Calculated properties

Compound  Space group  System  Theory  Remark  Result
La2NiGa10  I4/mmm  r2SCAN-optimized geometry  r²SCAN  -  ballistic conductance per area (across the (001) plane) 0.144 ×10¹⁵ S/m²; ballistic conductance per area (across the (100) plane) 0.309 ×10¹⁵ S/m²; ballistic conductance per area (across the (110) plane) 0.290 ×10¹⁵ S/m²; ballistic conductance per area (across the (101) plane) 0.306 ×10¹⁵ S/m²; ballistic conductance per area (across the (111) plane) 0.289 ×10¹⁵ S/m²
HfOsP  P-62m  r2SCAN structure  HSE06  -  ballistic conductance per area (across the (0001) plane) 0.595 ×10¹⁵ S/m²; ballistic conductance per area (across the (10-10) plane) 0.297 ×10¹⁵ S/m²; ballistic conductance per area (across the (11-20) plane) 0.294 ×10¹⁵ S/m²; ballistic conductance per area (across the (10-11) plane) 0.530 ×10¹⁵ S/m²
β-brass (CuZn)  Pm-3m  -  TASK  not checked against measurements  ballistic conductance per area (across the (001) plane) 1.04 ×10¹⁵ S/m²; ballistic conductance per area (across the (110) plane) 1.03 ×10¹⁵ S/m²; ballistic conductance per area (across the (111) plane) 1.09 ×10¹⁵ S/m²; ballistic conductance per area (mean over all planes) 1.05 ×10¹⁵ S/m²
Pd5ZnP  P4/mmm  -  RPBE  not checked against measurements  ballistic conductance per area (across the (001) plane) 0.523 ×10¹⁵ S/m²; ballistic conductance per area (across the (100) plane) 0.408 ×10¹⁵ S/m²; ballistic conductance per area (across the (110) plane) 0.449 ×10¹⁵ S/m²; ballistic conductance per area (across the (101) plane) 0.469 ×10¹⁵ S/m²; ballistic conductance per area (across the (111) plane) 0.471 ×10¹⁵ S/m²; ballistic conductance per area (mean over all planes) 0.476 ×10¹⁵ S/m²